First-principles data

Formula  Symmetry  Case  Theory  Remark  Result
MgCd4Se5  I-4m2, #119  -  r2SCAN  -  elastic constant C13 45.73 GPa; elastic constant C33 62.45 GPa; elastic constant C44 23.28 GPa; Poisson's ratio (Hill average) 0.361; longitudinal speed of sound in a polycrystal 3.780 km/s; transverse speed of sound in a polycrystal 1.761 km/s
SnGeO4  Cmmm, #65  ε_biax = +3% in the (001) plane, all other strains zero  HSE06  -  theoretical band gap 2.32 eV
RbTlTeSe4  Cm, #8  -  r2SCAN  -  theoretical smallest direct gap 1.161 eV
Ga3P2As  P3m1, #156  keeping the Al3P2As lattice  GW (G0W0 from PBE)  -  theoretical smallest direct gap 1.693 eV
La8AgAuAl2  I4/mmm, #139  applied [100]–[001] shear of +1.5%  r2SCAN  -  density of states within about 0.4 eV of the Fermi level 0.961 states/eV per atom; energy relative to the unstrained cell 0.560 meV/atom; shear stress 0.394 GPa
In2AlP2As  I-4m2  at 1 GPa  SG4  -  volume 24.0 Å³/atom
TiVGe  Pmmn  -  HSE06  -  theoretical band gap 0.00 eV
SrCaPCl  P3m1, #156  -  r2SCAN  without LO-TO splitting  highest zone-center phonon frequency 256 cm-1
Ca4TeSe3  R-3m, #166  -  LDA  -  volume 25.8 Å³/atom
VPSe  Immm, #71  -  PBEsol  without LO-TO splitting  highest zone-center phonon frequency 451 cm-1
Ba2Au2Sn  C2/m  -  PBEsol  -  volume 29.1 Å³/atom
LiAlTe2O8  C2/m  -  r²SCANh  -  theoretical band gap 2.99 eV
Mo2Si  P4/nmm  on the lattice of Ti2Si  BEEF-vdW  -  density of states within about 0.2 eV of the Fermi level 0.763 states/eV per atom
V3GaO6  R3, #146  -  HSE06  -  formation energy -2.55 eV/atom
Bi2STeCl2  P3m1, #156  -  r²SCAN+D3(BJ)  -  hole mass (harmonic mean over directions) 1.542 m_e
Mg3CuAl3Si2  P-62m, #189  -  PET-OMat-S (machine-learned potential)  -  shear modulus (Hill average) 40.80 GPa; Young's modulus (Hill average) 103.4 GPa; elastic constant C11 135.8 GPa; elastic constant C12 54.85 GPa; elastic constant C13 41.74 GPa; elastic constant C33 121.8 GPa